We ran DFT-HSE06 on the complex formed by a B-on-Ga substitution and a Mn-on-Ga substitution (B_{Ga}–Mn_{Ga}) in GaN (charge 0, spin 2, about C1 symmetry, nucleus: Ga with 4 N at 1.93 to 1.96 Å, 3.28 Å from the atom with the most spin) (remark: the isotropic part lacks core polarization) and found that its isotropic hf interaction constant a of ⁶⁹Ga is 13.8 MHz and its ⁶⁹Ga anisotropic hyperfine parameter b (A∥ = a + 2b) is 0.97 MHz.
When the complex formed by a Ge-on-Ga substitution and a N-on-O substitution (Ge_{Ga}–N_{O}) in β-Ga2O3 (charge +1, spin 1/2, on the Ga site with 4 O at a mean 1.84 Å and the O site with 3 Ga at a mean 1.87 Å, about C1 symmetry, nucleus: Ga with 3 O at 1.83 to 1.86 Å and 1 N at 1.91 Å, 1.91 Å from the atom with the most spin) is calculated with DFT-HSE06 (remark: the isotropic part lacks core polarization), the isotropic hf interaction constant a of ⁶⁹Ga is -103 MHz and the ⁶⁹Ga anisotropic hyperfine parameter b (A∥ = a + 2b) is 2.22 MHz.